DFT results

We ran r2SCAN+rVV10 on TlNbS3 (space group P21/c, monoclinic) and found that its density is 5.70 g/cm3, its energy relative to competing phases is 1 meV/atom and its cohesive energy of the solid is 4.59 eV atom⁻¹.

When Pr2MgNiO6 (space group P21/m) is calculated with r²SCAN, the average volume per atom is 11 Å3/atom.

When half-Heusler ZrCoAs is calculated with r²SCAN, the density is 7.65 g/cm3, the energy relative to competing phases is -3 meV/atom and the cohesive energy of the solid is 5.32 eV atom⁻¹.

When Cs2Li3VO4 (space group Ibam, orthorhombic) is calculated with r2SCAN+U, the largest atom-resolved magnetic moment is 1.40 μB, the Js is 0.00 T and the energy of the lowest non-ferromagnetic order relative to the ferromagnetic state is -2 meV per magnetic atom.